DFT-r2SCAN predicts that Ni2 Ru1 Si4 W2 (P3m1, trigonal) has a bulk modulus of 195 GPa. DFT-PBEsol predicts that B2 Co3 V1 (P6/mmm, hexagonal) has a bulk modulus of 281 GPa. PET-OMat-S (machine-learned potential) gives Co1 H5 La1 (Immm, orthorhombic) a bulk modulus of 78 GPa. DFT-r2SCAN gives Ag1 Al4 Co2 Ni1 (Pmm2, orthorhombic) (using the Co<sub>2</sub>NiCuAl<sub>4</sub> cell parameters) a bulk modulus of 221 GPa. MACE-MPA-0 (machine-learned potential) gives C5 Hf2 Nb2 W1 (R3m, rhombohedral) a bulk modulus of 323 GPa. MACE-MPA-0+D3(BJ) (machine-learned potential) predicts that In1 S1 Sb1 (C2/m, monoclinic) has a bulk modulus of 22 GPa. DFT-PBEsol gives Be1 Hg1 Se4 Si1 (I-4, tetragonal) a bulk modulus of 45 GPa. DFT-PBEsol gives Cs2 I1 N3 (P4/mbm, tetragonal) a bulk modulus of 15 GPa. DFT-r2SCAN predicts that TaWAs2 (Imm2) has a bulk modulus of 199 GPa. PET-MAD-S 1.6 (machine-learned potential) predicts that Se1 Ti2 (P6<sub>3</sub>/mmc, hexagonal) (using the Hf<sub>2</sub>Se cell parameters) has a bulk modulus of 62 GPa. DFT-PBEsol predicts that MgZnSe2 (R3m) has a bulk modulus of 55 GPa. PET-MAD-S 1.6 (machine-learned potential) gives Ge1 Mg1 S2 (P4/mmm, tetragonal) a bulk modulus of 70 GPa. PET-OMat-S (machine-learned potential) predicts that Sb1 Te1 U1 (I4/mmm, tetragonal) has a bulk modulus of 60 GPa. DFT-PBEsol gives Al6 Co2 Ir1 Rh2 Ru1 (Fmm2, orthorhombic) a bulk modulus of 213 GPa. HISS+SOC predicts that Al1 As1 S4 (I-4, tetragonal) has a bulk modulus of 23 GPa. r2SCAN+rVV10 gives Bi1 Cs1 H1 In1 (P3m1, trigonal) a bulk modulus of 22 GPa. DFT-PBEsol gives Al2 Ir1 Rh3 W2 (Cmcm, orthorhombic) a bulk modulus of 273 GPa. DFT-HSE06 predicts that Nb3WAl2C2 (P3m1) has a bulk modulus of 199 GPa. DFT-r2SCAN predicts that ZrGe2 (P6222) has a bulk modulus of 121 GPa. PET-MAD-S 1.6 (machine-learned potential) predicts that Ag3 As2 La1 (P-3m1, trigonal) has a bulk modulus of 75 GPa. EAM (force field) gives Al1 Cu1 Ti4 (P4/mmm, tetragonal) a bulk modulus of 79 GPa. DFT-PBEsol predicts that Ba4In (I4/m) has a bulk modulus of 12 GPa. DFT-r2SCAN gives ZnIn2GeAs4 (I-42m) (remark: doubtful: differences from other cells or methods may come from unequal k-meshes, smearings or other settings) a bulk modulus of 64 GPa. DFT-PBEsol predicts that Li5 Mn1 Pt6 (Immm, orthorhombic) (remark: not the ground state) has a bulk modulus of 117 GPa.